Calculated properties

crystal & space group & functional & electronic DOS in a window of about ±0.2 eV centered on the Fermi energy [states/eV per atom] & Fermi velocity averaged over the Fermi surface [10⁵ m/s] & spin polarization ratio near the Fermi energy [%] & maximum local spin moment [μ_B] \\
\hline
Fe₂CoPd & P4/mmm, #123 & DFT-PBE & 0.714 & 3.439 & -59.44 & 2.792 \\